Simulation summary

Compound, Space group, Theory, Result
monoclinic Ni23Li2O24, "P2/m, no. 10", r²SCAN, calculated density 6.62 g/cm³; ΔE vs. competing phases 34 meV atom⁻¹; cohesive energy of the solid 4.83 eV atom⁻¹
tetragonal SnHf11N16, "P-4, no. 81", r²SCANh, computed band gap Eg 2.3 eV
orthorhombic Ca4NaSiS4, "Pban, no. 50", r²SCAN, formation energy from the elements -2.0 eV atom⁻¹
CoSc4AlNb6O24, P-1, r²SCAN, calculated density 5.01 g/cm³; cohesive energy of the solid 6.74 eV atom⁻¹